[DFT (PBEsol)] pseudobrookite Sc2TiO5(001), 5.0 Å film: electron affinity χ = 1.82 eV
[DFT-LDA] ordered In0.8Ga0.2As0.8Sb0.2(010) (space group Cm, No. 8), 4.3 Å film: electron affinity χ = 3.68 eV
[DFT (PBEsol)] Ag2HgGeS3Te(010) (space group Cm, No. 8), 8.0 Å film: electron affinity χ = 4.42 eV
[MS0] ScHfTaO6(100) (space group P42nm, No. 102), 9.6 Å film: electron affinity χ = 3.89 eV
[DFT (PBEsol)] Hg3STe2(100) (space group Cmc21, No. 36), 20.0 Å film: electron affinity χ = 4.78 eV
[r²SCAN+D3(BJ)] ordered YSc0.5Ga0.5N2(010) (space group C2/m, No. 12), 6.5 Å film: electron affinity χ = 1.79 eV
[HISS] InCrO3(100) (space group Pnma, No. 62), 5.4 Å film (remark: not the ground state): electron affinity χ = 4.25 eV
[DFT (PBEsol)] MgPtO3 (space group R3c), (11-20) surface, 10.3 Å film: electron affinity χ = 5.97 eV
[HSE06 hybrid DFT] AlP3, slab cut parallel to the (10-11) plane, about 10 Å thick, with In for the outermost Al (remark: doubtful: this k-mesh is coarse for a metal): electron affinity χ = 3.58 eV
[DFT (PBEsol)] brannerite UTi2O6(010), 5.6 Å film: electron affinity χ = 3.56 eV
[DFT (PBEsol)] Cu2CdIn2Se5(010) (space group Cm, No. 8), 4.1 Å film: electron affinity χ = 4.01 eV
[r2SCAN meta-GGA] Rb2SiH5F (space group I4mm), (100) surface, 5.7 Å film: electron affinity χ = 1.18 eV
[BEEF-vdW] half-Heusler TiRhSb(110), 4.3 Å film: electron affinity χ = 4.23 eV
[SCAN+rVV10] orthorhombic In2W3O12(100), 13.5 Å film: electron affinity χ = 4.09 eV
[HSE06 hybrid DFT] CaP4 (space group P21/c), (010) surface, 5.2 Å film: electron affinity χ = 4.39 eV
[HSE06 hybrid DFT] LaVO3, (100) film, about 8 Å thick (remark: not the ground state; doubtful): electron affinity χ = 2.35 eV
[r2SCAN meta-GGA] ZnP2(100) (space group Pna21, No. 33), 9.2 Å film: electron affinity χ = 3.60 eV
[r2SCAN meta-GGA] Tl2Cu2HfS4(010) (space group C2/m, No. 12), 5.6 Å film: electron affinity χ = 3.33 eV
[mBEEF] ordered WS1.5Te0.5, freestanding sheet (remark: doubtful): electron affinity χ = 4.58 eV
[r²SCAN+SOC] 2H delafossite AgAlO2(10-10), 12.5 Å film: electron affinity χ = 3.77 eV
[WC] RbBeCl3(010) (space group Cmc21, No. 36), 13.7 Å film: electron affinity χ = 1.58 eV
[vdW-DF-cx] CaInO2Cl (space group C2/m), (100) surface, 21.6 Å film: electron affinity χ = 4.49 eV
[r2SCAN meta-GGA] BaGaAlTe4(100) (space group P4/nbm, No. 125), 12.6 Å film: electron affinity χ = 3.92 eV
[MS2] YScN2(001) (space group I41/amd, No. 141), 9.3 Å film: electron affinity χ = 2.85 eV
[r2SCAN meta-GGA] Ca2HfPbO6(010) (space group P21/c, No. 14), 11.6 Å film: electron affinity χ = 4.24 eV
[HSE06 hybrid DFT] Ba4PbAt4, slab cut parallel to the (001) plane, about 11 Å thick (on the ordered crystal's own axes): electron affinity χ = 2.54 eV
[HSE06 hybrid DFT] Na2TlAs(010) (space group P21/m, No. 11), 4.5 Å film: electron affinity χ = 1.86 eV
[EV93] AuGaS2 (space group Cc), (010) surface, 12.6 Å film: electron affinity χ = 3.44 eV
[DFT (PBEsol)] PbSnS2(010) (space group C2/m, No. 12), 16.4 Å film (remark: doubtful: the cells may differ in a second way, such as a distortion that only some of them made, so their differences needn't come from the stated change): electron affinity χ = 3.79 eV
[vdW-DF3-opt2] Ca2NbN3(001) (space group C2/c, No. 15), 10.5 Å film: electron affinity χ = 2.27 eV
[r²SCAN+rVV10] CaLaCuTe3(001) (space group P21/m, No. 11), 9.6 Å film: electron affinity χ = 3.67 eV
[HSE12] KNaSmTaO5(100) (space group P4/nmm, No. 129), 5.7 Å film: electron affinity χ = 1.76 eV